DFT results

formula & symmetry & system & method & remark & top zone-centre optical mode [cm^-1] & observed \\
\hline
Sc$_{3}$FeO & Pm-3m & - & r²SCAN & without LO-TO splitting & 453 & - \\
Mg$_{2}$CdO$_{3}$ & P-3m1 & under an applied pressure of 6 GPa & GGA-PBEsol & without LO-TO splitting & 600 & - \\
Na$_{2}$LiMoF$_{6}$ & Fm-3m & - & HSE & without LO-TO splitting & 590 & - \\
ThSi2-type YSi2 & I41/amd & +3% biaxial strain in the (110) plane, other dimensions held & HSE & without LO-TO splitting & 394 & - \\
SrGaBS4 & P4/nbm & - & MACE-MPA-0 (machine-learned potential) & without LO-TO splitting & 595 & - \\
ordered PtSe$_{1.2}$Te$_{0.8}$ & P3m1 & - & r²SCAN+D3(BJ) & without LO-TO splitting & 208 & - \\
Ti$_{2}$TaCd & Fm-3m & - & GGA-PBEsol & without LO-TO splitting & 230 & - \\
titanium trialuminide (TiAl$_{3}$) & Pmmm & - & DFT-LDA & without LO-TO splitting & 337 & - \\
SrTiPt$_{2}$Ga & I-4m2 & -1% (001) biaxial strain & GGA-PBEsol & without LO-TO splitting & 251 & - \\
BaO$_{3}$ & Aea2 & under an applied pressure of 5 GPa & r²SCAN & without LO-TO splitting & 938 & - \\
15R-silicon carbide & - & +1.6% uniaxial strain parallel to [11-20] & GGA-PBEsol & without LO-TO splitting & 917 & unstrained SiC (15R, R3m): highest zone-centre phonon 965 cm⁻¹ (Raman) \\
Zn$_{2}$MnI$_{6}$ & P-31m & - & r²SCAN+rVV10 & without LO-TO splitting & 172 & - \\